Calculated properties

| Crystal | Symmetry | System | Functional | Result |
|---|---|---|---|---|
| CaPd2In7 | I4/mmm | (100) surface, 6.9 Å film | r²SCAN+SOC | D(E) averaged from about 0.2 eV below to about 0.2 eV above E_F 0.569 states/eV per atom |
| VZnGa2 | - | (100) film, about 9 Å thick | DFT-PBEsol | D(E) averaged from about 0.2 eV below to about 0.2 eV above E_F 0.737 states/eV per atom; spin polarization P close to the Fermi level -2.15 %; maximum local spin moment 1.599 μ_B |
| CaPd4Ge2 | P42/mnm | (001) surface, 7.7 Å film | r²SCAN-L | D(E) averaged from about 0.2 eV below to about 0.2 eV above E_F 0.468 states/eV per atom |
| SnNi5As2 | - | thin film exposing the (001) face, thickness ≈ 11 Å, indices referred to the ordered cell | AM05 | D(E) averaged from about 0.2 eV below to about 0.2 eV above E_F 0.667 states/eV per atom |